Computed values

With DFT (r2SCAN), we obtain for BGaGe3O12SiTl2 (I-4) a magnetization M of 0.00 μB/atom.
With DFT (r2SCAN), we obtain for Al2C2GaN3Si2 (Imm2) a magnetization M of 0.00 μB/atom.
Calculations on Be4Cu (I4/m) with DFT (r2SCAN) yield a magnetization M of 0.00 μB/atom.
Calculations on ordered MgSn0.5Ge0.5N2 (Pmn21) with DFT (r2SCAN) yield a magnetization M of 0.00 μB/atom.